DFT results

According to GGA-PBEsol, LiZrRhSn (F$\bar{4}$3m) has a C44 of 95.06 GPa, a ν$_{VRH}$ of 0.275, an aggregate compressional wave velocity V$_{P}$ of 5.371 km s⁻¹, an isotropic aggregate V$_{S}$ of 2.991 km s⁻¹ and an elastic-constant Debye temperature T$_{D}$ of 390.6 K.
At the MACE-MPA-0 (machine-learned potential) level, Ni4Pd2InSn (Amm2) shows an isotropic aggregate V$_{S}$ of 2.195 km s⁻¹ and an elastic-constant Debye temperature T$_{D}$ of 303.5 K.
According to CAM-B3LYP, chalcopyrite CuGaTe2 (I-42d) has a calculated widest gap in the density of states around E$_{F}$ of 3.586 eV and a calculated E$_{LUMO}$ − E$_{HOMO}$ of 3.586 eV. In the lab, CuGaTe2 (I-42d) shows a band gap of 1.23 eV (chalcopyrite).
According to r2SCAN+SOC, the V$_{7}$Ru(100) surface (I4/mmm) (d$_{slab}$ = 10.5 Å) has a DOS near E$_{F}$ (about ±0.2 eV) of 1.098 states/eV per atom.
At the GGA-PBEsol level, a Nb$_\text{Ta}$ center in Ti$_{2}$TaSb (P4$_{2}$/mmc) (1 in every 8 substituted) shows a DOS near E$_{F}$ (about ±0.4 eV) of 1.277 states/eV per atom.
At the GGA-PBEsol level, a neutral Mn-on-Ga antisite in MnCoGa2 (I4/mmm) (32-atom cell) shows an average nearest-neighbor outward relaxation at the defect site of -0.018 angstrom and a greatest distance moved by any host atom of 0.055 angstrom.
At the r2SCAN+rVV10 level, a P$_\text{S}$ center (site 4 of 8) in Ta$_{2}$WSnS$_{8}$ (P1) (1 in every 16 substituted) shows a DOS near E$_{F}$ (about ±0.4 eV) of 0.285 states/eV per atom.
According to HISS, LaNbPO (P4/nmm) has a calculated bandgap energy of 0.00 eV.
According to r2SCAN+SOC, the (11-20) surface of Y4PtZn2Al (R-3m) (9.9 Å film) has an E$_{vac}$ − E$_{F}$ of 3.41 eV.
According to WC, the Ba$_{4}$Bi$_{2}$S(010) surface (C2/m) (d$_{slab}$ = 9.6 Å) (remark: doubtful: it includes the strain energy of another functional's geometry) has a γ$_{surf}$ of 0.67 J m⁻².
At the r2SCAN+rVV10 level, the ScNiC$_{2}$(100) surface (P4/nmm) (d$_{slab}$ = 5.0 Å) shows a γ$_{surf}$ of 2.46 J m⁻².
According to r2SCAN+rVV10, a neutral Se vacancy (site 2 of 3) in Cd5S2Se3 (Cm) (30-atom cell, from the pure elements) has an energy of formation of 2.89 eV.
At the r²SCAN level, the MgCuP(11$\bar{2}$0) surface (P6$_{3}$mc) (d$_{slab}$ = 11.8 Å) shows an electron affinity of 2.83 eV.
At the SOGGA level, the MgLaPd$_{2}$Zn(100) surface (I$\bar{4}$m2) (d$_{slab}$ = 4.0 Å) shows an E$_{vac}$ − E$_{F}$ of 3.57 eV.
According to HISS, the AuCu$_{2}$In$_{4}$(100) surface (C2/m) (d$_{slab}$ = 7.1 Å) (remark: doubtful: the k-mesh, or the interpolation on it, may be too coarse) has an E$_{vac}$ − E$_{F}$ of 4.11 eV.
At the r²SCAN level, a neutral Va$_\text{Mo}$ center in MoCr$_{2}$ (Fd$\bar{3}$m) (periodic cell with 24 atoms) shows an average nearest-neighbor outward relaxation at the defect site of -0.046 angstrom and a greatest distance moved by any host atom of 0.071 angstrom.
According to PBEsol+SOC, a Fe$_\text{Cu}$ center in stannite Cu$_{2}$CdSiTe$_{4}$ (I$\bar{4}$2m) (1 in every 8 substituted) has a net spin magnetisation per cell of 3.075 Bohr magnetons, a max. atomic spin moment m$_{s}$ of 2.692 Bohr magnetons and a maximum on-site orbital magnetic moment (absolute value) of 0.122 Bohr magnetons.
At the r2SCAN+D3(BJ)-ATM level, a neutral Au-on-La antisite in La2Au6Al (P-3m1) (27-atom cell, from the pure elements) shows an energy of formation of 3.44 eV.
According to r²SCAN, Nb$_{2}$As$_{3}$ (C2/m) has a mean atomic volume of 19.4 A^3/atom.
According to PBEsol+DMFT, Mn2AlZn (P4/mmm) has a maximum PM-phase persistent d-shell moment of 2.446 Bohr magnetons and a largest instantaneous d-shell magnetic moment of 2.872 Bohr magnetons.
According to HSE12s, the alpha-VIr(100) surface (d$_{slab}$ = 11.5 Å) has a calculated bandgap energy of 0.00 eV.
At the r2SCAN-L level, Nb$_{4}$AuSiC$_{2}$ (P$\bar{6}$m2) shows a DOS near E$_{F}$ (about ±0.4 eV) of 0.499 states/eV per atom.
At the HSE level, the Sc$_{4}$Ru$_{3}$Fe(100) surface (I4/mmm) (d$_{slab}$ = 11.2 Å) (remark: doubtful: it includes the strain energy of another functional's geometry) shows a γ$_{surf}$ of 1.92 J m⁻².
According to HSE, a Sn$_\text{Al}$ center (site 2 of 3) in Ti$_{2}$Cu$_{3}$Al$_{3}$ (Pmmm) (1 in every 12 substituted) has a DOS near E$_{F}$ (about ±0.4 eV) of 0.512 states/eV per atom.